CoFeS₄ [No. 10] by DFT (r2SCAN) -> slope of ln(magnetic moment) vs. ln(volume) 1.67, bulk modulus B 134 GPa
TaCoRuZn [No. 216] by DFT (r2SCAN) -> slope of ln(magnetic moment) vs. ln(volume) 15.6, bulk modulus B 219 GPa
Ni3Pt2 [Pm] by DFT (r2SCAN) -> slope of ln(magnetic moment) vs. ln(volume) 0.75, bulk modulus B 214 GPa
NbCoRhGa [No. 216] by DFT (r2SCAN) -> slope of ln(magnetic moment) vs. ln(volume) 0.22, bulk modulus B 208 GPa
Ta₅Mn₂₄ [No. 217] by DFT (r2SCAN) -> slope of ln(magnetic moment) vs. ln(volume) 1.35, bulk modulus B 83.2 GPa
A-site-ordered perovskite SrCu₃Fe₄O₁₂ by r²SCAN+U -> slope of ln(magnetic moment) vs. ln(volume) 0.15, bulk modulus B 198 GPa
Sc₂Mg₂C [No. 166] by DFT (r2SCAN) -> slope of ln(magnetic moment) vs. ln(volume) 0.65, bulk modulus B 58.5 GPa
La₂RhAl₄Ge₂ [No. 139] by DFT (r2SCAN) -> slope of ln(magnetic moment) vs. ln(volume) -0.93, bulk modulus B 84.9 GPa